- free-standing (011) slab of polar orthorhombic (Pca21) HfO2 with 8 cation layers, polar axis c, with 1 × (O²⁻ added on the positive face and O²⁻ taken off on the negative face) per 37 Å² cell: one-shot HSE06 on r2SCAN+rVV10 orbitals and geometries (remark: not checked against measurements; it may have no barrier to the lower form; only metastable; the k-mesh can miss a band edge) ionization energy I at the face with positive polarization charge 7.68 eV, ionisation energy at the polarisation's negative face 6.00 eV, χ (P⁺ surface) 3.11 eV, EA (negative polar face) 1.43 eV, theoretical band gap (counting any surface states) 4.57 eV
- free-standing (110) slab of tetragonal (P42/nmc) ZrO2 with 6 cation layers, hkl in the 3.6 × 3.6 × 5.2 Å cell setting, 1 NH3/26 Å² adsorbed on each face: HSE06 on r2SCAN+rVV10 geometries (remark: not checked against measurements; it may have no barrier to the lower form; sensitive to the arrangement of H; only metastable; the k-mesh can miss a band edge) ionization energy of the surface with the higher vacuum level 6.94 eV, ionization energy of the surface with the lower vacuum level 6.87 eV, electron affinity χ on the side with the higher vacuum level 1.70 eV, electron affinity χ at the face with the lower vacuum level 1.64 eV, theoretical band gap (counting any surface states) 5.24 eV
- free-standing (001) slab of tetragonal (P42/nmc) Hf0.5Zr0.5O2 with 6 cation layers, indices defined for lattice constants 3.6, 3.6, 5.2 Å, hafnium and zirconium occupying alternate planes, double-sided adsorption with 2 HCl per side in a 26 Å² cell: HSE06 on r2SCAN+rVV10 geometries (remark: this method missed its lab check; sensitive to the arrangement of H; the k-mesh can miss a band edge) ionization energy from the bulk VBM averaged over both surfaces 9.97 eV